DFT results

Q: What does RPBE//r2SCAN+rVV10 give for the removal of one surface atom as IrF6(g) on initially bare Ir(100), after adsorbing 13.6 F per nm² (1.18 nm² cell) (remark: not checked against measurements; an upper bound)?
A: The removal energy (at the easiest site found, with any ligands taken from the surface) is 2.45 eV.

Task: estimate the rev-vdW-DF2//r2SCAN+rVV10 result for the ligand transfer F* + AlCl2(CH3) → Cl* + AlFCl(CH3), which hands Cl to a top Mg atom (originally bonded to 5 F) on MgF₂(110) facet (periodic surface cell, 1.58 nm² in area) (remark: r2SCAN+rVV10 missed its lab check on barriers; no saddle was found; the ligand ends on another atom).
Answer: activation barrier (from the adsorbed state) 2.09 eV

Task: estimate the DFT-r2SCAN result for the recoil ejection of HfF from the surface of fluorinated m-HfO₂ (001) slab, 7.6 bridging F/nm², then 0.9/nm² O each exchanged for 2 F (kick along the outward surface normal applied to HfF as a unit, bridging ligands included, 5 Hf-O, 1 Hf-F and 1 F-Hf surface bonds, Hf 2.23 Å beneath the topmost atom, 1.06 nm² supercell, T = 0 K).
Answer: mean length of its Hf-O bonds to the surface (before the kick) 2.14 Å, length of its Hf-F bond to the surface (before the kick) 2.14 Å, length of its F-Hf bond to the surface (before the kick) 2.09 Å, Hf-F bond length within the group (before the kick) 2.05 Å, total Bader charge of the group (before the kick) 1.92 e and Bader charge of the kicked Hf (before the kick) 2.65 e

Q: What does r2SCAN+rVV10 give for a gain peak (mostly the rock of CH3 bonded to N; the higher in wavenumber of 2 such) in the infrared difference spectrum (after less before, reacting groups only, field normal to the surface, 20 cm-1 line width) of the step SiMe3(NMe2) → SiMe3* + NMe2* on bare GaAs(110) (1.4 nm² cell) (remark: the product may have lower forms)?
A: The harmonic wavenumber is 1262 cm-1.

Q: What does DFT-r2SCAN give for a Ga atom (bonded to 4 O; 3.61 Å from the defect) at interstitial H (charge -1; as a hydroxyl; nearest metals Zn at 2.5 Å, Ga at 2.5 Å, Ga at 2.5 Å, Ga at 2.6 Å and Ga at 2.8 Å) in amorphous GaZnO_x (Ga/Zn = 5/1) (remark: not checked against measurements; a learned potential made the glass; metals trap two of the electrons; includes a lasting rearrangement of the glass; without the cell's charged background, about 0.2 eV higher per unit of positive charge; with the core hole its sign may differ)?
A: The initial-state Ga 1s binding-energy shift (relative to its element's mean in the defect-free film) is -0.16 eV and the initial-state Ga 1s binding-energy shift (relative to the same atom without the defect) is -0.01 eV.

Q: What does r2SCAN+rVV10 give for the reaction Zn (adatom) + Ga (top layer) → Zn (top layer) + Ga (adatom) (an adatom's exchange into the top layer) on clean GaP(110) (1.25 nm² cell)?
A: The lower bound on the transition state's imaginary frequency is 45 cm-1.

Task: estimate the PBEsol on HSE06 geometries result for Mg on Zr's site next to interstitial H in monoclinic ZrO2 (space group P21/c) (charge 0, spin 1/2, about C1 symmetry, nucleus: Zr with 7 O at 2.05 to 2.31 Å, 2.12 Å from the atom with the most spin) (remark: this charge is never the stable one; the isotropic part lacks core polarization).
Answer: axial ⁹¹Zr hyperfine coupling b (A∥ = a + 2b) 0.28 MHz

Q: What does DD-r2SCAN give for a S–Sn defect pair (S(Ge)–Sn(Ge)) in diamond-cubic germanium (space group Fd3̄m) (spin magnetic moments of 1 and 0 μB in charge states +1 and 0, respectively) (remark: it has rearranged away from the named sites; one vibration describes it poorly; such barriers missed their lab check, and real ones can be far lower)?
A: The classical capture barrier from the configuration-coordinate curves (hole capture at charge 0) is 0.03 eV.

Q: What does DFT-r2SCAN give for the recoil ejection of Cu from the surface of Cu(100), with half a layer of Cl in fourfold hollows (c(2×2)) (kick along the outward normal to the Cu atom, which has 8 Cu-Cu and 2 Cu-Cl bonds to the surface and lies 1.66 Å below the highest atom, 1.01 nm² cell at 0 K) (remark: this method missed its lab check on differences between elements' cohesive energies)?
A: The frozen-atom removal energy (to take neutral Cu far away with every atom frozen) is 4.10 eV.

Q: What does r2SCAN+rVV10 give for As-site Sc in monoclinic As₂Se₃ (diarsenic triselenide) (space group C2/m) (4i site, CN = 6 (Se), mean d = 2.68 Å)?
A: The Bader charge of the Sc atom (defect charge 0) is 1.76 e.

Task: estimate the LAK on r2SCAN geometries result for an O atom (bonded to 3 Ga; 3.48 Å from the defect) at an O vacancy with one H 2.6 Å away (charge -1; as H on metal; the missing O was bonded to 1 Ga and 3 Zn; the metals nearest to the vacant site are Ga at 1.5 Å, Zn at 1.7 Å, Zn at 1.8 Å, Zn at 3.0 Å and Ga at 3.3 Å) in amorphous indium gallium zinc oxide with an atomic ratio of In:Ga:Zn = 1:3:2 (remark: such values missed their lab check; a learned potential made the glass; metals trap two of the electrons, and in HSE06 such forms are almost never as stable as charge +1).
Answer: quadrupole coupling C_Q of ¹⁷O 5.23 MHz

Task: estimate the r2SCAN+rVV10//rev-vdW-DF2 result for the reaction Zr(MeCp)2* → Zr(cyclo[C(CH2)CHCHCHCH])(MeCp)* + H* on Al-terminated D023-ZrAl3(110) (remark: this method puts whole depositions too far uphill).
Answer: reaction energy (each species adsorbed separately) 0.49 eV

Q: What does DFT-PBEsol give for the band of the Hf-Cl stretch of Cl bonded to Hf (one mode per cell) at the reacting site after the step N-H* + HfCl4 → N-HfCl3* + HCl on GaN(101̄0) slab with a single H adsorbed on every top-layer N and a single NH₂ on every top-layer Ga (computational cell 1.0 nm² in area) (remark: the product may have lower forms)?
A: The mean length of the stretching bonds is 2.338 Å.

Q: What does r2SCAN on r2SCAN+rVV10 geometries give for a surface O atom (bonded to 2 Al; 4.8 Å below the adsorbate-free surface's top heavy atom) beside the adsorbed product of the step O-H* + InMe3 → O-InMe2* + CH4 on amorphous Al₂O₃ with a surface OH density of 7.2 nm⁻² (0.90 nm⁻² coverage) (remark: one small patch, and a learned potential made the glass; the surface is metastable, as it has a lower form; the product may have lower forms)?
A: The Bader charge of O (ground state) is -1.64 e and the Bader charge of O (with the core hole, counting its charge) is -0.91 e.

Q: What does RPBE//rev-vdW-DF2 give for CH₃NH(a) → CH₃(a) + NH(a) at the Al-terminated NiAl(100) surface?
A: The activation barrier from the adsorbed reactant is 2.18 eV.

Task: estimate the ωB97M-V//ωB97X-D3(BJ) result for the gas-phase abstraction reaction of YCl₃ with SiCl₃ to give YCl₂ and SiCl₄.
Answer: Eckart tunneling factor at the highest transition state (100 °C) 1, Eckart tunneling factor at the highest transition state (200 °C) 1, Eckart tunneling factor at the highest transition state (300 °C) 1 and Eckart tunneling factor at the highest transition state (400 °C) 1

Q: What does DFT-PBEsol give for wurtzite AlN with B on 4.17% of the cation sites and Y on 4.17% of the cation sites (stress-free, one quasi-random Al44B2Y2N48 cell, uniform polarization reversal through the layered hexagonal structure) (remark: not checked against measurements)?
A: The switching barrier is 225.9 meV per formula unit and the energy of the reversed state relative to the start, with the dopants left in place is -4.4 meV per formula unit.

Task: estimate the rev-vdW-DF2 on r2SCAN+rVV10 geometries result for one Ar atom in amorphous La2Si2O7 (remark: not checked against measurements; a learned potential made the glass).
Answer: solution energy at the lowest site (from the free gas, negative if bound, median over 5 cells) 0.45 eV

Task: estimate the DFT-r2SCAN result for an O atom (bonded to 4 Zn; 3.78 Å from the defect) (the higher in coupling of 2 such) at interstitial H (charge -1; as a hydroxyl; nearest metals Zn at 2.3 Å, Zn at 2.4 Å, Zn at 2.6 Å, Ga at 2.6 Å and Zn at 2.6 Å) in amorphous GaZnO_x (Ga/Zn = 1/5) (remark: such values missed their lab check; a learned potential made the glass; metals trap two of the electrons, and in HSE06 such forms are almost never as stable as charge +1; includes a lasting rearrangement of the glass).
Answer: quadrupole coupling C_Q of ¹⁷O 2.16 MHz and field-gradient asymmetry η 0.31

Q: What does DFT-r2SCAN give for PtAl2 (space group Fm-3m) (fluorite-type structure, in tension along [110], other stresses relaxed) (remark: past the first instability in r2SCAN)?
A: The stiffness of the softest long-wavelength acoustic wave (at 17.5% tensile strain) is 3.5 GPa.

Q: What does DFT-HSE06 give for N on O's site in hexagonal La2O3 (space group P-3m1) (net spin 1 μB at charge +2 and 0 μB at charge +1) (remark: one charge is never the lowest (negative U); the host also self-traps holes; such energies were too low in their lab check)?
A: The vertical emission energy if radiative (hole capture at charge +1) is 0.78 eV and the vertical photoionization energy (hole release from charge +2) is 3.31 eV.

Task: estimate the DFT-r2SCAN result for Ti-site Ir in rutile titanium(IV) oxide (space group P4₂/mnm) (spin magnetic moments of 2 and 1 μB in charge states +1 and 0, respectively) (remark: depends on the cell's size; such barriers missed their lab check, and real ones can be far lower).
Answer: classical capture barrier from the configuration-coordinate curves (electron capture at charge +1) 0.20 eV and Marcus capture barrier (electron capture at charge +1) 0.16 eV

Q: What does PBEsol on r2SCAN geometries give for an isolated Co atom dissolved in a-SiO₂ (OH:Si = 1:6) (q = +2, midgap Fermi level, mean over the most stable site in each supercell) (remark: not checked against measurements; the glass is a bond-switching model)?
A: The solution energy (against bulk Co) is 4.20 eV and the solution energy (against a free Co atom) is -1.62 eV.

Q: What does TASK give for the C_Si–F complex near the interface between SiO₂ and the polar faces of 4H-SiC (3.2 Å deep in 4H-SiC, interface 1, Si-face (0001) 4H-SiC/SiO₂) (remark: one site in one model; includes a wider rearrangement of the stack; its depth differs with its charge; the same calculation in HSE06 missed its lab check)?
A: The transition level above valence band of 4H-SiC (+3/+1) is 0.32 eV.

Q: What does PBEsol on r2SCAN geometries give for Cd migration by the vacancy mechanism in TaN (space group P-6m2) (on Ta's site, paired with a vacancy of Ta) (remark: not checked against measurements)?
A: The solute-vacancy binding energy (positive if they attract) is 0.72 eV.

Task: estimate the HSE06 on r2SCAN+rVV10 geometries result for antipolar orthorhombic (Pbca) ZrO2 with Ce on 12.5% of the cation sites (clamped to the polar phase's (001) plane at -2% biaxial strain, in its own lowest orientation, one quasi-random Zr28Ce4O64 cell) (remark: not checked against measurements).
Answer: energy relative to the polar Pca21 film -22.6 meV per formula unit

Task: estimate the HISS result for a W–H defect pair (W(Hf)–Hᵢ) in ordered Hf₀.₅Zr₀.₅O₂ (space group Pc) (total magnetization (μB): 2 for q = -1, 1 for q = -2, metastable minimum for q = -2) (remark: such values missed their lab check).
Answer: vertical photoionization energy (electron release from charge -2) 2.29 eV

Task: estimate the r2SCAN ΔSCF on r2SCAN+rVV10 geometries result for an F atom (bonded to W; one of 5 alike) of intact adsorbed WF6 on AlN(101̄0) with 1 ML of OH on Al and 1 ML of H on N (1 ML = one per top-layer atom of that element) (1.08 nm⁻² coverage) (remark: not checked against measurements; the surface is metastable, as it has a lower form; partly dissociated, with a bond stretched by over 18%; at best metastable, as a reacted form is lower; a bond of the surface opens).
Answer: core-level F 1s binding-energy shift (relative to F bonded to W in gaseous WF6) -2.99 eV, initial-state part of the F 1s shift (relative to F bonded to W in gaseous WF6) -1.82 eV and final-state (screening) part of the F 1s shift (relative to F bonded to W in gaseous WF6) -1.17 eV

Q: What does r2SCAN+rVV10 give for the reaction Cu* + Br* + Hacac(g) → Cu vacancy + Cu(acac)(g) + HBr(g) at a top Cu atom (originally bonded to 3 Br) on CuBr(110) (1.78 nm² cell) (remark: this method missed its lab check on which materials etch; the whole slab distorted, so it may not be the real surface)?
A: The overall reaction energy per atom removed is 3.21 eV.

Q: What does optB86b-vdW on r2SCAN geometries give for Ir-site Ca in orthorhombic IrSi (iridium monosilicide) (space group Pnma) (remark: not checked against measurements)?
A: The solution energy (against bulk Ca and bulk Ir) is 1.48 eV.

Task: estimate the transition-state theory with Eckart tunneling on PBE0-D3(BJ)//ωB97X-D3(BJ) result for the gas-phase ligand exchange SiF4 + GeH4 → SiHF3 + GeH3F (remark: not checked against measurements).
Answer: log10 of the rate constant in cm³ molecule⁻¹ s⁻¹ (100 °C, high-pressure limit) -38.6, log10 of the rate constant in cm³ molecule⁻¹ s⁻¹ (200 °C, high-pressure limit) -33.0, log10 of the rate constant in cm³ molecule⁻¹ s⁻¹ (300 °C, high-pressure limit) -29.3 and log10 of the rate constant in cm³ molecule⁻¹ s⁻¹ (400 °C, high-pressure limit) -26.7

Q: What does DFT (LDA) give for KNbO₃ perovskite (epitaxial (110) film at 0% misfit strain, R3m symmetry, apc ≤ bpc, single-domain state at 0 K, strain held fixed) (remark: the same calculation in r2SCAN+rVV10 missed its lab check; the cell is polar, so this may be a frozen ferroelectric's response; one mode may be slightly unstable)?
A: The mean static permittivity is 74.0, the static permittivity normal to the film is 61.2, the static permittivity along a is 73.7, the static permittivity along b is 73.7 and the static permittivity along c is 74.6.